DFT results

Formula & Functional & Remark & Rate per path of exchange with a surface atom (25 °C) [s⁻¹] \\
\hline
Zr/Au(100) (single adatom) & transition-state theory on PBEsol with r²SCAN+rVV10's prefactor & the same calculation in r2SCAN+rVV10 missed its lab check on barriers; the adatom is metastable, as it's lower once it enters or rearranges the surface; the prefactor is assumed, and may be tenfold off & 1.4e+11 \\